First-principles data

[PBE] MgCdSn2O6 in R3 (remark: doubtful: it includes the strain energy of another functional's geometry): E_f = -1.66 eV per atom
[r2SCAN] CrW3C2N2 in Fmm2: E_f = -0.28 eV per atom
[r2SCAN] C14 Laves phase HfCr2: E_f = 0.11 eV per atom
[MACE-MPA-0+D3(BJ) (machine-learned potential)] Y2GaInN4 in R3m: E_f = -0.87 eV per atom
[PBE] SnHfO3 in I4/m (remark: doubtful: it includes the strain energy of another functional's geometry): E_f = -2.47 eV per atom
[r2SCAN] PbCl2-type calcium difluoride: E_f = -4.23 eV per atom [experimental value: CaF2 (Fm-3m): formation enthalpy = -1219.6 kJ/mol]
[SevenNet-0 (machine-learned potential)] RuIr3O8 in R-3: E_f = -0.78 eV per atom
[PET-OMat-S+D3(BJ) (machine-learned potential)] ordered Mg0.5Cd0.5Te in P3m1: E_f = -0.58 eV per atom
[PBEsol] Co6PtNi in P4/mmm: E_f = -0.01 eV per atom
[MACE-MPA-0 (machine-learned potential)] Ca3ZnO4 in Imm2: E_f = -2.60 eV per atom
[MACE-MPA-0+D3(BJ) (machine-learned potential)] YAlO3 in R-3: E_f = -3.41 eV per atom [experimental value: YAlO3 (perovskite, Pnma): formation enthalpy = -1813.4 kJ/mol (298 K)]
[PBE] CdTiNSb in P3m1: E_f = -0.05 eV per atom
[PBE] TiSnSi8C10 in R3m (remark: doubtful: it includes the strain energy of another functional's geometry): E_f = -0.06 eV per atom
[r²SCAN+rVV10] GeBiSb3Te7 in P3m1 (remark: doubtful: it includes the strain energy of another functional's geometry): E_f = -0.14 eV per atom
[PBE+U] BaV2Sb2O7 in R32: E_f = -2.29 eV per atom
[PBE+U] MnWP2O8 in P21/m: E_f = -2.44 eV per atom
[PBE+D3] BiSbS2 in P3m1 (remark: doubtful: it includes the strain energy of another functional's geometry): E_f = -0.28 eV per atom
[PET-OMat-S (machine-learned potential)] Y6ScInN8 in R-3m: E_f = -1.54 eV per atom
[PBE] Co4AlSi4 in P4/mmm: E_f = -0.24 eV per atom
[PBE] Lu3Sc5Te in P-62m: E_f = -0.27 eV per atom
[r2SCAN] Al2B4N5P in Cm (remark: doubtful: it includes the strain energy of another functional's geometry): E_f = -0.84 eV per atom
[PBE] PdNi3GeSi3 in Pm (remark: doubtful: it includes the strain energy of another functional's geometry): E_f = -0.43 eV per atom
[LDA] Pb2CGe in P-4m2: E_f = 1.06 eV per atom
[PBE+D3(BJ)] In4Te2SeS in P3m1: E_f = -0.38 eV per atom